Within r2SCAN, the chromium uranium sulfide CrU2S6 [P2_1/c, no. 14] is found to have a net spin moment of 0.67 μ_B/atom. the Sc-Mo-Fe compound ScMo2Fe9 [R-3m, no. 166] was studied in r2SCAN, where its net spin moment equals 1.69 μ_B/atom. Within r2SCAN+U, the calcium nickel cobalt fluoride CaNiCoF6 [P4_2nm, no. 102] is found to have a net spin moment of 0.11 μ_B/atom. Cs2Mn3PuF12 [C2/m] was studied in r2SCAN+U, where its net spin moment equals 1.06 μ_B/atom. the Ba-Mg-In compound Ba6Mg2In [Fmmm, no. 69] was studied in r2SCAN, where its net spin moment equals 0.02 μ_B/atom. Sr3MnSi2O8 [P-3m1, no. 164] was studied in r2SCAN+U, where its net spin moment equals 0.00 μ_B/atom. Within r2SCAN, ZrMnSi [P4/nmm] is found to have a net spin moment of 0.00 μ_B/atom. Within r2SCAN+rVV10, the copper chromium telluride Cu2CrTe4 [P-42m, no. 111] is found to have a net spin moment of 0.00 μ_B/atom. Cs2V2O5 [C2/m] was studied in r2SCAN+U, where its net spin moment equals 0.00 μ_B/atom. Within r2SCAN, the iron cobalt boride FeCoB2 [P2_1/m, no. 11] is found to have a net spin moment of 0.00 μ_B/atom. the lithium calcium chromium fluoride LiCaCrF6 [P312, no. 149] was studied in r2SCAN+U, where its net spin moment equals 0.33 μ_B/atom. Rb3Np2O5F2 [Cmmm] was studied in r2SCAN+U, where its net spin moment equals 0.00 μ_B/atom. Within r2SCAN, the Ti-Mn-Ga compound Ti4Mn2Ga5 [P2/m, no. 10] is found to have a net spin moment of 0.00 μ_B/atom. Within r2SCAN+U, the yttrium cobalt rhodium oxide Y2CoRhO6 [P2_1/c, no. 14] is found to have a net spin moment of 0.00 μ_B/atom. Within r2SCAN, the Fe-Pt-Cu compound FePt2Cu2 [C2/m, no. 12] is found to have a net spin moment of 0.76 μ_B/atom. Within r2SCAN, Sc6CrSb2 [P-62m] is found to have a net spin moment of 0.11 μ_B/atom. the Ni-Rh-Pt compound Ni9RhPt2 [P4/mmm, no. 123] was studied in r2SCAN, where its net spin moment equals 0.77 μ_B/atom. the thallium copper plutonium selenide Tl2Cu2PuSe4 [C2/m, no. 12] was studied in r2SCAN+rVV10, where its net spin moment equals 0.00 μ_B/atom. Within r2SCAN, the Ba-Au-Ga compound Ba8Au2Ga [Cm, no. 8] is found to have a net spin moment of 0.03 μ_B/atom. Within r2SCAN, the manganese rhodium sulfide Mn3RhS6 [R-3, no. 148] is found to have a net spin moment of 0.00 μ_B/atom. Within r2SCAN, the scandium vanadium silicide Sc2V4Si5 [Ibam, no. 72] is found to have a net spin moment of 0.00 μ_B/atom. Within r2SCAN, Hf3MnAl3Si2 [P-62m] is found to have a net spin moment of 0.00 μ_B/atom. RbNa2CeBr8 [P2/m] was studied in r2SCAN+rVV10, where its net spin moment equals 0.00 μ_B/atom. Within r2SCAN, the Ti-Mo-Zn compound Ti5MoZn2 [I4/mmm, no. 139] is found to have a net spin moment of 0.39 μ_B/atom.